Simulation summary

SbGaS2Te in #44, P = 2 GPa / r2SCAN (remark: doubtful: the gap is so narrow that the bands may be crossed or inverted) / calculated smallest direct gap: 0.058 eV